Computed values

With HSE06, we obtain for monoclinic Ti₃Nb₂C₄ in C2/m, monoclinic a calculated band-gap energy of 0.0 eV.

With BEEF-vdW, we obtain for the tetragonal Hf₄CuZn(101) surface in P4/mcc, tetragonal (slab thickness = 5.9 Å) a calculated band-gap energy of 0.0 eV.

With SOGGA, we obtain for trigonal Pt₂AuTe₃ in P3̄m1, trigonal a calculated band-gap energy of 0.0 eV.

Calculations on the orthorhombic Sr₃Cu₂Ge₃(001) surface in Cmcm, orthorhombic (slab thickness = 7.9 Å) with PBEsol yield a calculated band-gap energy of 0.0 eV.

Calculations on tetragonal SrPdRuGe₂ in I4̄m2, tetragonal with HSE06 yield a calculated band-gap energy of 0.0 eV.

With r²SCAN+rVV10, we obtain for the trigonal Ni₂AuSn₂(112̄0) surface in P3m1, trigonal (slab thickness = 4.3 Å) a calculated band-gap energy of 0.0 eV.

Calculations on the (11-20) surface of KBiSSe in R3m (8.3 Å film) with HSE06 yield a calculated band-gap energy of 2.6 eV.

Calculations on the tetragonal CoPd₄Al₅(101) surface in P4/mmm, tetragonal (slab thickness = 11.6 Å) with optPBE-vdW yield a calculated band-gap energy of 0.0 eV.

With r²SCAN+D4, we obtain for the orthorhombic LuGaO₃(100) surface (slab thickness = 11.0 Å) a calculated band-gap energy of 3.2 eV.

With PBEsol, we obtain for a (110)-oriented slab of ScAu (thickness ≈ 14 Å, Ti substituted for the outermost Sc) a calculated band-gap energy of 0.0 eV.

Calculations on orthorhombic Pt₃Sb₂ in Ibam, orthorhombic with HSE03 yield a calculated band-gap energy of 0.0 eV.

Calculations on a two-dimensional (2D) nanosheet of orthorhombic ScInS₃ in Cmc2₁, orthorhombic (layer number N = 1) with r²SCAN+rVV10 yield a calculated band-gap energy of 2.4 eV.

With HISS, we obtain for a (100)-oriented slab of ScCoC₂ (thickness ≈ 12 Å, Ni substituted for the outermost Co) a calculated band-gap energy of 0.0 eV.

Calculations on orthorhombic ordered Sr₀.₇₅Ca₀.₂₅PdAg in Pmm2, orthorhombic with r2SCAN yield a calculated band-gap energy of 0.0 eV.

With PBEsol, we obtain for tetragonal KMnTe₂ in I4̄m2, tetragonal a calculated band-gap energy of 0.0 eV.

Calculations on the orthorhombic BaMg₅Pt₂(010) surface in Immm, orthorhombic (slab thickness = 4.1 Å) with HSE06 yield a calculated band-gap energy of 0.0 eV.

With HSE06, we obtain for monoclinic Sr₄Mg₄GaSn₃ in Pm, monoclinic a calculated band-gap energy of 0.0 eV.

Calculations on a two-dimensional (2D) nanosheet of orthorhombic CrAlSe₃ in Cmc2₁, orthorhombic (number of layers: 2) with PBEsol+DMFT yield a calculated band-gap energy of 1.1 eV.

In the lab, InAs (F-43m) shows a band gap of 0.35 eV (298 K). Calculations on InAs in P42/mnm with evGW0@r²SCAN yield a calculated band-gap energy of 0.4 eV.

With r2SCAN, we obtain for the tetragonal ordered Hg₀.₇₅Zn₀.₂₅Se(100) surface in I4̄2m, tetragonal (slab thickness = 15.0 Å) a calculated band-gap energy of 0.6 eV.

Calculations on GeScGaTe4 in I-4 with PBEsol yield a calculated band-gap energy of 0.2 eV.

Calculations on the tetragonal ordered PdIn₀.₅Ga₀.₅(110) surface in P4/mmm, tetragonal (slab thickness = 10.9 Å) with HSE06 yield a calculated band-gap energy of 0.0 eV.

Calculations on monoclinic GaAl₂Se₃ in C2/m, monoclinic with r2SCAN (remark: doubtful: the result may owe much to the strain of another method's geometry) yield a calculated band-gap energy of 2.1 eV.

With HSE06, we obtain for the (100) surface of LuAgTe2 in P-421m (6.9 Å film) a calculated band-gap energy of 2.2 eV.